First-principles data

compound, system, method, minimum Zn–C interatomic distance in charge state +4 [Å], "Zn displacement from the ideal lattice site, charge state +4 [Å]", minimum Zn–Si interatomic distance in charge state +3 [Å], "Zn displacement from the ideal lattice site, charge state +3 [Å]", minimum Zn–Si interatomic distance in charge state +2 [Å], "Zn displacement from the ideal lattice site, charge state +2 [Å]"
4H-carborundum, "Zn_{C} center, 2b site, CN = 4 (Si), d_avg = 1.88 Å", DD-RSH-CAM, 2.14, 1.31, 2.23, 0.14, 2.23, 0.10